First-principles data

We ran HSE on the Li(Zn)–v(In) center in InGaZnO4 in P2/m (with an ordered cation distribution, In sublattice site surrounded by 6 O at 2.19 Å on average, net spin moment 2 μB when the charge is -2 and 1 μB when it is -3) (remark: one charge is never the lowest (negative U); the pair isn't bound at some charges; from an extrapolated curve; such values missed their lab check) and found that its E_rel (q = -2, from the q = -3 geometry) is 1.02 eV and its Huang–Rhys factor in charge state -2, starting from the geometry of charge state -3 is 32.